1. complex of NbH4F with SiH3F formed when NbH3F2 and SiH4 exchange ligands in the gas phase, total electron spin 0: ωB97X-D3(BJ) Mayer bond order of the longer additional Nb-H bond between the two reactants 0.20, Hirshfeld partial charge summed over the first reactant's atoms -0.18 e